Simulation summary

baddeleyite (zirconia), complex formed by a magnesium-for-zirconium substitution and a niobium-for-zirconium substitution, charge -2, spin 1/2, about C1 symmetry, nucleus: Zr with 7 O at 2.06 to 2.28 Å, 3.44 Å from the atom with the most spin / HSE06 (remark: hardly checked against measurements for such a metal; the isotropic part is numerically unsure by about 3 MHz; the isotropic part lacks core polarization) / isotropic ⁹¹Zr hyperfine coupling a -11.0 MHz